Computed values

Task: estimate the r²SCAN result for the complex formed by B at the Si position and a C antisite on the Si site in 4H-silicon carbide in P6₃mc (4H polytype, charge 0, C1 symmetry, local vibrational mode: the 3rd highest of 5 found about its light atoms, mostly of atoms other than the defect's C and B, in a phonon gap) (remark: its lab check passed, but had no case like this; further local modes may be missing).
Answer: harmonic vibrational frequency 698 cm⁻¹, harmonic wavenumber ν̃ after ¹¹B → ¹⁰B isotope substitution of the defect boron atom 699 cm⁻¹ and harmonic LVM frequency ω with ¹³C instead of ¹²C at one C neighbor 1.64 Å from the defect B atom 686 cm⁻¹

Q: What does r²SCAN give for Al on Y's site next to F on O's site in cubic Y2O3 in Ia-3 (charge -1, C1 symmetry, local vibrational mode: the 2nd highest of 2) (remark: its lab check passed, but had no case like this; the structure may be metastable in r2SCAN; may lie within the host's longitudinal optical band)?
A: The harmonic vibrational frequency is 655 cm⁻¹ and the harmonic frequency ω with an O atom 1.82 Å away from the defect's Al labeled as ¹⁸O instead of ¹⁶O is 639 cm⁻¹.